DFT results

With PBEsol, we obtain for ScSi₂NbO₈ (space group I4̄m2) a K0 of 224 GPa.
With r2SCAN, we obtain for Mn₅As (space group Cmmm) (remark: doubtful: it relaxed to a cell whose proportions differ from the given one's by over 8%) an E_form of 0.01 eV per atom.
With PBEsol, we obtain for ZrGeO₄ (space group Cmmm) a transverse wave speed cT in a polycrystalline solid of 4.348 km/s and an elastic Debye temperature θD of 646.6 K.
With BLYP, we obtain for Sr₂Sn₂AsP (space group Pm) a computed energy gap of 0.00 eV.